First-principles data

polar Pca2₁ phase of HfO2 with 6.25 cat.% In and compensating vacancies on 1.56% of O sites, (111) thin film under -2% biaxial strain, one quasirandom Hf30In2O63 supercell
functional: r2SCAN+rVV10
⟨δ_polar⟩ of the anions from fluorite sites: 0.275 angstrom

polar orthorhombic (Pca21) ZrO2, (101) film at -3% biaxial strain
functional: r2SCAN+rVV10
⟨δ_polar⟩ of the anions from fluorite sites: 0.312 angstrom
mean biaxial stress (tension positive): -12.7 GPa